{"compound": "NaSr2MnH6", "space_group": "Fm-3m", "method": "r²SCAN + spin-orbit coupling", "valence-band spin splitting [meV]": 0.00, "valence-band spin-splitting strength αv [eV Å]": 0.00, "conduction-band spin splitting [meV]": 0.00, "CB spin-splitting coefficient α [eV Å]": 0.00}
{"compound": "ScPuO3", "space_group": "Pnma, no. 62", "method": "DFT (r2SCAN)", "mean atomic volume [Å3/atom]": 13}
{"compound": "CdSb2F8", "space_group": "C2/m", "method": "hybrid DFT (HSE06)", "computed minimum direct band gap [eV]": 5.53, "computed band gap with SOC [eV]": 5.42, "computed lowest direct bandgap including spin-orbit interaction [eV]": 5.50}
{"compound": "copper(II) orthophosphate (Cu3(PO4)2)", "space_group": "P21/c, no. 14", "method": "r²SCAN+U", "per-atom electron population of the occupied Cu(3d) states": 9.2, "band center ε_3d − E_VBM of occupied Cu states [eV]": -3.47, "per-atom electron population of the occupied P(3p) states": 1.0, "band center ε_3p − E_VBM of occupied P states [eV]": -5.46, "per-atom electron population of the occupied O(2p) states": 5.1, "band center ε_2p − E_VBM of occupied O states [eV]": -3.27}
{"compound": "K2AgPbBr5", "space_group": "Cmc21, no. 36", "method": "r²SCAN+rVV10", "E_form [eV per atom]": -1.3}
{"compound": "Ni2RuPtAl4", "space_group": "R-3m, no. 166", "method": "DFT (r2SCAN)", "imaginary part of the interband dielectric function at 0.5 eV": 59, "imaginary part of the interband dielectric function at 0.75 eV": 33, "imaginary part of the interband dielectric function at 1 eV": 38, "imaginary part of the interband dielectric function at 1.25 eV": 26, "imaginary part of the interband dielectric function at 1.5 eV": 17, "imaginary part of the interband dielectric function at 2 eV": 11}
{"compound": "Ca2ZnO2Br2", "space_group": "I4/mmm, no. 139", "method": "r²SCAN+rVV10", "me* in the ab plane [m_0]": 0.77, "electron effective mass me* along the c direction [m_0]": 0.75}
{"compound": "ZrCuZn11", "space_group": "C2/m", "method": "DFT (r2SCAN)", "hyperbolic bandwidth [eV]": 0.00, "avg. Im ε_inter for λ from 800 to 2500 nm": 41}